First-principles data

| Crystal | System | Theory | Shortest bond from adsorbate Ir to surface Si [Å] | Shortest bond from adsorbate C to surface Si [Å] | Shortest bond from adsorbate O to surface Si [Å] | Longest Ir-C bond length within the adsorbate [Å] | Longest C-C bond length within the adsorbate [Å] | Ir-O bond length within the adsorbate [Å] |
|---|---|---|---|---|---|---|---|---|
| Ir(C2H4)2(O2C5H7) adsorbed on Si-precovered Ir(111) at 7.4 Si nm⁻² | 1.61 nm² cell, acac: acetylacetonate | rev-vdW-DF2 | 2.32 | 1.97 | 1.66 | 2.27 | 1.52 | 2.06 |